Simulation summary

[r²SCAN] an O vacancy with added 2 H near the interface of amorphous HfO2 on amorphous SiO2, 0.8 Å into the amorphous SiO2 from interface 1 (remark: one site in one model; this method missed its lab check): Si-H bond length (charge state +2) = 1.469 Å, harmonic Si-H stretch wavenumber (charge state +2) = 2299 cm-1, anharmonic Si-H stretch wavenumber (charge state +2) = 2238 cm-1, harmonic Si-D stretch wavenumber (charge state +2) = 1654 cm-1, anharmonic Si-D stretch wavenumber (charge state +2) = 1622 cm-1
[r²SCAN] SiO2 on Si0.75Ge0.25(001) strained to the silicon lattice, Si dangling bond (backed by two Si and one Ge, a model of the Pb1 centre) with added H near the interface, 1.0 Å into the Si0.75Ge0.25 from interface 1 (remark: one site in one model; this method missed its lab check): Si-H bond length (charge state 0) = 1.474 Å, harmonic Si-H stretch wavenumber (charge state 0) = 2287 cm-1, anharmonic Si-H stretch wavenumber (charge state 0) = 2226 cm-1, harmonic Si-D stretch wavenumber (charge state 0) = 1646 cm-1, anharmonic Si-D stretch wavenumber (charge state 0) = 1614 cm-1
[r²SCAN] a Si dangling bond (backed by two Si and one O) with added H near the interface of HfSiO4 on Si(001), 0.6 Å into the Si from interface 2, the lower (001) face of Si against HfSiO4 (remark: one site in one model; this method missed its lab check): Si-H bond length (charge state 0) = 1.477 Å, harmonic Si-H stretch wavenumber (charge state 0) = 2268 cm-1, anharmonic Si-H stretch wavenumber (charge state 0) = 2208 cm-1, harmonic Si-D stretch wavenumber (charge state 0) = 1632 cm-1, anharmonic Si-D stretch wavenumber (charge state 0) = 1601 cm-1
[r²SCAN] Si dangling bond (backed by three O) with added H near the interface of SiO2 on Si0.5Ge0.5(001) strained to Si, 3.2 Å into the amorphous SiO2 from interface 2 (remark: one site in one model; this method missed its lab check): Si-H bond length (charge state 0) = 1.466 Å, harmonic Si-H stretch wavenumber (charge state 0) = 2301 cm-1, anharmonic Si-H stretch wavenumber (charge state 0) = 2235 cm-1, harmonic Si-D stretch wavenumber (charge state 0) = 1656 cm-1, anharmonic Si-D stretch wavenumber (charge state 0) = 1621 cm-1